[GGA-PBEsol] WCu (P4/mmm): length of lattice vector a = 2.618 Å, c = 3.966 Å, density = 15.11 g/cm^3, mean nearest-neighbour distance = 2.618 Å, minimum first-shell coordination distance d_min of Cu = 2.618 Å, d_max from Cu to its first coordination shell = 2.713 Å